Crystal & Symmetry & System & Method & Remark & Result \\
\hline
Ir$_{3}$ZrSc$_{3}$ & #148 & without spin polarization & DFT-r2SCAN & - & E$_{form}$ -0.90 eV atom⁻¹ \\
CoZr$_{2}$Ge$_{2}$ & #12 & - & PBEsol+DMFT at 600 K with a fixed double counting, paramagnetic & - & DMFT bandgap E$_{g}$ in the PM phase 0.0 eV; DFT+DMFT mass enhancement factor 1.28; γ$_{DMFT}$ per f.u. 9.6 mJ/(mol K²); largest DMFT instantaneous on-site magnetic moment (z component) 1.42 μ_B; largest dynamically screened local magnetic moment along a single axis in the paramagnetic phase (DMFT) 0.28 μ_B \\
Al$_{8}$CoHf$_{2}$ & #123 & - & DFT-r2SCAN & - & cell volume per atom 16.1 Å³ per atom \\
Na2B2Se7 & C2/c & - & DFT-r2SCAN & - & shear modulus of elasticity 10 GPa; tensile modulus 26 GPa \\
Cd2Si2AsP3 & C2 & - & DFT-r2SCAN & - & shear modulus of elasticity 40 GPa; tensile modulus 104 GPa \\
TiScO$_{3}$ & #148 & - & DFT (HSE06) & - & E$_{g}$ (HSE06 starting point for G₀W₀) 2.35 eV \\
Co$_{21}$Zr$_{2}$B$_{6}$ & #225 & - & DFT-r2SCAN & - & magnetization M 0.95 Bohr magnetons per atom \\
CsSrH3 & Pm-3m & - & the RPA on a reaction (on r2SCAN's orbitals, with some energies from r2SCAN) & from its rivals & average H$_{2}$ desorption energy for complete release (RPA) 1.71 eV per molecule \\
Hf2Ta2C3 & R-3m & - & DFT-r2SCAN & - & shear modulus of elasticity 183 GPa; tensile modulus 443 GPa \\
Ti4ZnSi7 & I-4m2 & - & r2SCAN+DMFT at 600 K with a fixed double counting, paramagnetic & - & DMFT bandgap E$_{g}$ in the PM phase 0.0 eV; DFT+DMFT mass enhancement factor 1.10; γ$_{DMFT}$ per f.u. 10.7 mJ/(mol K²); largest DMFT instantaneous on-site magnetic moment (z component) 1.63 μ_B; largest dynamically screened local magnetic moment along a single axis in the paramagnetic phase (DMFT) 0.10 μ_B \\
GaBiS$_{3}$ & #11 & - & r2SCAN+rVV10 & - & E$_{form}$ -0.57 eV atom⁻¹ \\
AlSI & #29 & - & DFT-r2SCAN & - & E$_{form}$ -1.06 eV atom⁻¹ \\